Calculated properties

With r²SCAN, we obtain for LiSn2S4 (C2/m) a net spin moment of 0.00 Bohr magnetons per atom.
With r²SCAN, we obtain for K4Po3 (R-3m) an electronic part of the relative permittivity at the r²SCAN level of 4.75.
Calculations on cubic Lu2 Sn1 Te4 (Fd-3m, cubic) with HSE06 yield a calculated minimum direct band gap of 1.30 eV.
With PBEsol, we obtain for WGaAl4 (P6322) a ρph(300 K) along the most conductive axis of 7.99 micro-ohm cm, a ρ_max/ρ_min over crystal directions of 2.29, a phonon-limited electrical resistivity at 77 K from the Ziman formula of 1.08 micro-ohm cm, a temperature coefficient of the phonon-limited resistivity at 300 K of 0.398 % per K, a Drude relaxation time at 300 K of 32.9 fs and a DFT-PBEsol intraband plasma frequency of 3.89 eV.
With r²SCAN+rVV10, we obtain for Cd(NO3)Cl (Pna21) a net spin moment of 0.00 Bohr magnetons per atom.
With r²SCAN, we obtain for tetragonal Pd4 Se1 (P-42_1c, tetragonal) a solar absorptance of a flat surface of 44 %, a −ε1/ε2 at 633 nm of 0.09, a spectral reflectance at 633 nm of 53 %, a daylight transmittance at a film thickness of 10 nm of 30 %, an absolute reflectance anisotropy between polarizations at 633 nm of 0 points and a mean imaginary relative permittivity ε″ due to interband transitions in the 800–2500 nm range of 42.7.
With r²SCAN, we obtain for Ra3Au2 (R-3m) a λep⟨(ħω)²⟩ of 5 meV² and an ω_log (r2SCAN) of 5.3 meV.
With r²SCAN, of the electrons alone, at long wavelengths, we obtain for trigonal Ac1 Cs2 La1 O4 (P-3m1, trigonal) an optical index n of 1.944 and a refractive index anisotropy (Δn) of 0.072.
Calculations on CsCl-type YbZn with r²SCAN yield a net spin moment of 0.00 Bohr magnetons per atom.
Calculations on Ti2GeN (P63/mmc) with r²SCAN yield a net spin moment of 0.00 Bohr magnetons per atom.
With strained cells' stresses (r²SCAN), we obtain for sulvanite-type copper vanadium telluride (temperature: 300, bands: hse06, carriers: electrons, doping: 19) an input longitudinal modulus for the AMSET calculation of 61 GPa.
With PBEsol, we obtain for tetragonal Be5 Co2 Ni1 (P4/mmm, tetragonal) a square-wire resistivity ρ (w = 8 nm, T = 300 K) of 16.0 micro-ohm cm.
Calculations on orthorhombic lead bromide iodide (PbIBr) (Pnma, orthorhombic) with the learned potential PET-MAD yield an energy of the lowest competing structure found relative to the crystal (both relaxed with a machine-learned potential only) of -15 meV atom⁻¹.
With r²SCAN+rVV10, we obtain for tetragonal Al1 F5 Na2 (P4/mmm, tetragonal) a formation energy from the elements of -3.40 eV atom⁻¹.
Calculations on anti-PbCl2-type cesium selenide with r²SCAN yield a V/N of 44.8 Å³ per atom.
Calculations on orthorhombic Br2 O1 Sn1 (Immm, orthorhombic) with r²SCAN+rVV10 yield a conduction-band effective mass of 0.27 m_0.